| compound | system | method | remark | C_Q (e²qQ/h) of ¹¹⁵In [MHz] |
|---|---|---|---|---|
| amorphous InGaZnO4 of low density (4.75 g/cm³) | In atom (bonded to 5 O at 2.03 to 2.31 Å), defect-free, quenched sample 7 | LAK on r2SCAN geometries | such values missed their lab check, which had only other elements; a learned potential made the glass | -404 |